DFT results

At the GGA-PBEsol level, Cd2SSe in Cc shows a configurational energy (Pmc21 ordering taken as zero) of 2.535 meV/atom.